Calculated properties

Q: What does r²SCAN+U+rVV10 give for FeZrCl6 (C2/c, No. 15) (remark: the magnetic order is undecided)?
A: The highest magnetic moment on any atom is 3.61 μ_B, the Js is 0.00 T and the energy gain of the FM state over the most stable alternative spin configuration is 0.0 meV per magnetic atom.

Q: What does r²SCAN+U give for Ca2AlMoO6 (P21/c)?
A: The highest magnetic moment on any atom is 0.53 μ_B, the Js is 0.11 T and the energy gain of the FM state over the most stable alternative spin configuration is 4 meV per magnetic atom.

Task: estimate the r2SCAN result for MnHg2Tl2 (C2/m, No. 12).
Answer: highest magnetic moment on any atom 4.35 μ_B, Js 0.00 T, abs((N_↑ − N_↓)/(N_↑ + N_↓)) at EF 0.0 % and energy gain of the FM state over the most stable alternative spin configuration -23 meV per magnetic atom

Task: estimate the r2SCAN result for Ti2SBr2 (C2/m, No. 12).
Answer: highest magnetic moment on any atom 1.10 μ_B, Js 0.00 T and energy gain of the FM state over the most stable alternative spin configuration -112 meV per magnetic atom